the reaction CCC* → C2* + C* on Ru(0001) by rev-vdW-DF2 (remark: not checked against measurements) => ΔEr (each adsorbed species calculated separately) -0.27 eV
loss of one F atom from adsorbed SiHF2 to the Mo(110) surface, leaving SiHF* and F* by optB88-vdW//rev-vdW-DF2 (remark: not checked against measurements) => ΔEr (each adsorbed species calculated separately) -0.10 eV